{"formula": "Sn substituting for Al at the Σ3 (112)[1-10] symmetric tilt grain boundary in CsCl-type RuAl", "case": "2.29 solute atoms per nm²", "xc": "r2SCAN meta-GGA", "nearest-neighbour Sn–Ru spacing (minimum) [Å]": 2.64, "nearest-neighbour Sn–Al spacing (minimum) [Å]": 3.04, "tin solute charge by Bader partitioning [e]": 0.57, "Δδn (normal expansion, relative to clean GB) [Å]": 0.09}